{"formula": "PbSe2", "sg": "I4/mcm", "case": "Ge incorporated on the Se sublattice (Ge_Se), 1 out of 16", "xc": "vdW-DF2", "ΔE_sub [eV]": 1.2}
{"formula": "Sr3BSbO3", "sg": "P6_3/mmc", "case": "Sn incorporated on the Sb sublattice (Sn_Sb), 1 out of 6", "xc": "DFT (PBEsol)", "ΔE_sub [eV]": 2.0}
{"formula": "K2NiF4-type Ca2SiO4", "sg": "I4/mmm", "case": "Mg substituting for Ca, 1 in 10", "xc": "r2SCAN meta-GGA", "ΔE_sub [eV]": 2.0}
{"formula": "TaW5Mo3", "sg": "P-1", "case": "Nb incorporated on the Ta sublattice (Nb_Ta), 1 out of 4", "xc": "r2SCAN meta-GGA", "ΔE_sub [eV]": 0.2}